Computed values

According to PET-OMat-S (machine-learned potential), Ca2MgRh2 (#71) has an arithmetic mean of the Voigt and Reuss shear moduli of 24.70 GPa, a Young's modulus (Voigt–Reuss–Hill average) of 65.44 GPa, a Poisson's ratio (Voigt–Reuss–Hill average) of 0.325, an isotropic aggregate V_P of 4.490 km s⁻¹, a transverse sound velocity v_t of the polycrystalline aggregate of 2.288 km s⁻¹ and a Θ_D (elastic) of 273.0 K.
According to PET-OMAD-S (machine-learned potential), PbCd2Te3 (#15) has an arithmetic mean of the Voigt and Reuss shear moduli of 20.73 GPa, a Young's modulus (Voigt–Reuss–Hill average) of 54.27 GPa, a Poisson's ratio (Voigt–Reuss–Hill average) of 0.309, an isotropic aggregate V_P of 3.101 km s⁻¹, a transverse sound velocity v_t of the polycrystalline aggregate of 1.630 km s⁻¹ and a Θ_D (elastic) of 176.8 K.
At the SevenNet-0+D3(BJ) (machine-learned potential) level, RbAgSiCl6 (#149) shows an arithmetic mean of the Voigt and Reuss shear moduli of 3.86 GPa, a Young's modulus (Voigt–Reuss–Hill average) of 10.75 GPa, a C11 of 26.90 GPa, a C12 of 18.90 GPa, a C13 of 12.26 GPa and a C33 of 16.76 GPa.
At the MACE-MPA-0 (machine-learned potential) level, Y3Pd2In7 (#166) shows an arithmetic mean of the Voigt and Reuss shear moduli of 11.49 GPa, a Young's modulus (Voigt–Reuss–Hill average) of 32.52 GPa, a C11 of 97.44 GPa, a C12 of 47.70 GPa, a C13 of 45.25 GPa and a C33 of 108.0 GPa.
According to PET-MAD-S 1.6 (machine-learned potential), CsY2TlS4 (#187) has an arithmetic mean of the Voigt and Reuss shear moduli of 26.93 GPa, a Young's modulus (Voigt–Reuss–Hill average) of 67.36 GPa, a C11 of 86.54 GPa, a C12 of 27.40 GPa, a C13 of 24.21 GPa and a C33 of 80.90 GPa.
At the EAM (force field) level, CoAu7 (#225) (remark: not the ground state) shows an arithmetic mean of the Voigt and Reuss shear moduli of 34.83 GPa, a Young's modulus (Voigt–Reuss–Hill average) of 97.99 GPa, a C11 of 200.6 GPa, a C12 of 162.4 GPa, a C44 of 52.10 GPa and a Poisson's ratio (Voigt–Reuss–Hill average) of 0.407.
At the MACE-MPA-0 (machine-learned potential) level, MnRh5Ag2 (#139) (remark: not the ground state) shows an arithmetic mean of the Voigt and Reuss shear moduli of 69.30 GPa, a Young's modulus (Voigt–Reuss–Hill average) of 181.7 GPa, a C11 of 225.5 GPa, a C12 of 145.1 GPa, a C13 of 119.9 GPa and a C33 of 220.2 GPa.
At the PET-OMAD-S (machine-learned potential) level, K2Au (P6/mmm) shows an arithmetic mean of the Voigt and Reuss shear moduli of 4.92 GPa, a Young's modulus (Voigt–Reuss–Hill average) of 12.98 GPa, a C11 of 21.16 GPa, a C12 of 18.28 GPa, a C13 of 0.61 GPa and a C33 of 27.71 GPa.
According to PET-OMat-S (machine-learned potential), BaYCuTe2Se (#36) has an arithmetic mean of the Voigt and Reuss shear moduli of 17.58 GPa, a Young's modulus (Voigt–Reuss–Hill average) of 45.39 GPa, a Poisson's ratio (Voigt–Reuss–Hill average) of 0.291, an isotropic aggregate V_P of 3.234 km s⁻¹, a transverse sound velocity v_t of the polycrystalline aggregate of 1.757 km s⁻¹ and a Θ_D (elastic) of 187.2 K.
At the SevenNet-l3i5 (machine-learned potential) level, Ni2VTaO6 (#146) shows an arithmetic mean of the Voigt and Reuss shear moduli of 58.93 GPa, a Young's modulus (Voigt–Reuss–Hill average) of 159.4 GPa, a C11 of 265.0 GPa, a C12 of 152.2 GPa, a C13 of 137.2 GPa and a C33 of 245.5 GPa.
At the PET-OMat-S (machine-learned potential) level, V6CSe2 (C2/m) shows an arithmetic mean of the Voigt and Reuss shear moduli of 73.33 GPa, a Young's modulus (Voigt–Reuss–Hill average) of 190.7 GPa, a Poisson's ratio (Voigt–Reuss–Hill average) of 0.300, an isotropic aggregate V_P of 6.212 km s⁻¹, a transverse sound velocity v_t of the polycrystalline aggregate of 3.318 km s⁻¹ and a Θ_D (elastic) of 467.2 K.
At the PET-OMAD-S (machine-learned potential) level, ordered Mg0.5Hg0.5SiAs2 (#39) shows an arithmetic mean of the Voigt and Reuss shear moduli of 25.76 GPa, a Young's modulus (Voigt–Reuss–Hill average) of 67.45 GPa, a largest normal-mode wavenumber at the simulation cell's Brillouin-zone center of 402.1 cm^-1, a total-energy difference E − E(ordered I-4) of 30.27 meV atom⁻¹, a Poisson's ratio (Voigt–Reuss–Hill average) of 0.309 and an isotropic aggregate V_P of 4.278 km s⁻¹.
According to EAM (force field), NiAu2 (#63) has an arithmetic mean of the Voigt and Reuss shear moduli of 36.25 GPa, a Young's modulus (Voigt–Reuss–Hill average) of 101.0 GPa, a largest normal-mode wavenumber at the simulation cell's Brillouin-zone center of 172.5 cm^-1, a total-energy difference E − E(ordered I4/mmm) of 6.024 meV atom⁻¹, a Poisson's ratio (Voigt–Reuss–Hill average) of 0.393 and an isotropic aggregate V_P of 3.528 km s⁻¹.
According to SevenNet-l3i5 (machine-learned potential), CdO (#216) has an arithmetic mean of the Voigt and Reuss shear moduli of 19.82 GPa, a Young's modulus (Voigt–Reuss–Hill average) of 55.79 GPa, an energy difference ΔE with respect to the wurtzite phase of 10.24 meV atom⁻¹ and a Poisson's ratio (Voigt–Reuss–Hill average) of 0.407.
At the PET-OMat-S (machine-learned potential) level, Y2Mn2Ga2Ge (#12) shows an arithmetic mean of the Voigt and Reuss shear moduli of 34.34 GPa, a Young's modulus (Voigt–Reuss–Hill average) of 89.44 GPa, a Poisson's ratio (Voigt–Reuss–Hill average) of 0.302, an isotropic aggregate V_P of 4.472 km s⁻¹, a transverse sound velocity v_t of the polycrystalline aggregate of 2.381 km s⁻¹ and a Θ_D (elastic) of 293.9 K.
According to EAM (force field), CoAu3 (#221) (with the lattice vectors of CoPt3) has an arithmetic mean of the Voigt and Reuss shear moduli of 60.62 GPa, a Young's modulus (Voigt–Reuss–Hill average) of 169.6 GPa, a C11 of 321.4 GPa, a C12 of 257.6 GPa, a C44 of 92.98 GPa and a Poisson's ratio (Voigt–Reuss–Hill average) of 0.399.